[transition-state theory on r2SCAN+rVV10 (no better than guessing on published processes)] TiN(111), with a full layer of O in the places of the next N, and H on one O in three versus methylated amorphous SiO2 (a model of SiOCH), with 2.8 Si-CH3 and 1.4 OH per nm², initial uptake of bis(ethylcyclopentadienyl)ruthenium after the inhibitor butylphosphonic acid (100 Pa; a layer with a one-molecule gap in each cell wherever it stays, which leaves SiOCH with none), precursor at 10 Pa (remark: this method missed its lab check on sticking probabilities; first steps on ideal surfaces, not a film's selectivity; one patch of a glass that a learned potential made; the slab may have a lower form; this approach missed its lab check on selectivity; uptake on SiOCH may be too high; uptake on oxidised TiN is rough): log₁₀(r(oxidised TiN)/r(SiOCH)), T = 250 °C = 4.3, log₁₀(r(oxidised TiN)/r(SiOCH)), T = 350 °C = 2.8